Computed values

Crystal; Case; Theory; Remark; Log10 of the reaction probability per collision from the gas (300 °C, if the layer doesn't block it)
CH3CH2I* → CH2CH2I* + H* on Ru(0001) already carrying 9.8 × 10¹⁴ CO/cm²; simulation cell of 1.02 nm² in the surface plane; harmonic transition-state theory on RPBE//rev-vdW-DF2; "any barrier to entering the layer is left out; only an estimate, as no saddle converged; further bonds break past the saddle"; -22.6
decomposition of surface-bound H2 to 2 surface-bound hydrogen atoms on Mo(110) already carrying 10.7 F per nm²; simulation cell of 1.12 nm² in the surface plane; harmonic transition-state theory on optB88-vdW//rev-vdW-DF2; "the same calculation in rev-vdW-DF2 missed its lab check on clean surfaces' barriers; the layer has a lower arrangement that the search missed; any barrier to entering the layer is left out"; -2.5
the reaction Rh(Me-amd)(CO)2* → Rh(CH3NC(CH3)NCH2)(CO)2* + H* on Rh(111) precovered with 10.2 H per nm²; 1.57 nm² cell, Me-amd: N,N'-dimethylacetamidinate; harmonic transition-state theory on r2SCAN+rVV10//rev-vdW-DF2; "the same calculation in rev-vdW-DF2 missed its lab check on clean surfaces' barriers; the slab's lower magnetic state isn't used; may be too fast, as any rise to the separated fragments isn't counted"; 0.0